Computed values

MgB2GeO6 (R-3), neutral B vacancy, 40-atom cell
functional: DSH
calculated gap between filled and empty levels: 5.560 eV
net spin moment of the cell: 3 μB
largest spin moment on one atom: 0.845 μB

monoclinic ordered Sn0.5Ge2.5C (#8), P(C) defect (next to 4 Ge), 1 in 8
functional: DFT (LDA)
density of states within about 0.4 eV of the Fermi level: 0.122 states/eV per atom